DFT results

r²SCAN predicts that tetragonal AgGa5S8 [P-42m] has a mean LO phonon frequency ωLO of 35 meV.
r²SCAN+rVV10 and r²SCAN predicts that PbS3 [P21/m] has a mean LO phonon frequency ωLO of 23 meV.
r²SCAN+rVV10 and r²SCAN gives monoclinic As4Sn2Sr3 [P21/c] a mean LO phonon frequency ωLO of 22 meV.
r²SCAN gives Sr2Zn3As2O2 [I4/mmm] a mean LO phonon frequency ωLO of 31 meV.
r²SCAN predicts that Cu2MgIn2S5 [Cm] has a mean LO phonon frequency ωLO of 36 meV.
r²SCAN gives wurtzite beryllium selenide [P63mc] a mean LO phonon frequency ωLO of 71 meV.
r²SCAN gives orthorhombic GeRuS [Pmn21] a mean LO phonon frequency ωLO of 31 meV.
r²SCAN+rVV10 and r²SCAN gives monoclinic As4Ba3In2 [C2/c] a mean LO phonon frequency ωLO of 19 meV.
r²SCAN gives monoclinic ordered InGa0.5Al0.5S3 [C2/c] a mean LO phonon frequency ωLO of 34 meV.
r²SCAN predicts that SNAS (Al3NbO14Si2Sr3) has a mean LO phonon frequency ωLO of 61 meV.
r²SCAN+rVV10 and r²SCAN predicts that cubic Au3Bi4La3 [I-43d] has a mean LO phonon frequency ωLO of 13 meV.
r²SCAN+rVV10 and r²SCAN gives tetragonal Au2S2Sr [I41/amd] a mean LO phonon frequency ωLO of 17 meV.
r²SCAN gives monoclinic Ca3Ga2N4 [C2/c] a mean LO phonon frequency ωLO of 62 meV.
r²SCAN+rVV10 and r²SCAN predicts that CaMgTe2 [R-3m] has a mean LO phonon frequency ωLO of 30 meV.
r²SCAN gives trigonal BiO6ScTe [P-31c] a mean LO phonon frequency ωLO of 57 meV.
r²SCAN+rVV10 and r²SCAN gives AgInTeS [I212121] a mean LO phonon frequency ωLO of 27 meV.
r²SCAN predicts that Sc4N2S3 [C2/m] has a mean LO phonon frequency ωLO of 59 meV.
r²SCAN gives spinel MgO4Rh2 [Fd-3m] a mean LO phonon frequency ωLO of 74 meV.
r²SCAN+rVV10 and r²SCAN predicts that orthorhombic lanthanum iodide [Cmcm] has a mean LO phonon frequency ωLO of 18 meV.
r²SCAN predicts that MgCdS2 [R3m] has a mean LO phonon frequency ωLO of 42 meV.
r²SCAN predicts that monoclinic BiRuS [P21/c] has a mean LO phonon frequency ωLO of 28 meV.
r²SCAN+rVV10 and r²SCAN predicts that orthorhombic Ba2HfS5Zn [Cmc21] has a mean LO phonon frequency ωLO of 28 meV.
r²SCAN+rVV10 and r²SCAN gives trigonal GeInSe3 [P-31m] a mean LO phonon frequency ωLO of 22 meV.
r²SCAN+rVV10 and r²SCAN gives trigonal calcium antimonide [P-3m1] a mean LO phonon frequency ωLO of 24 meV.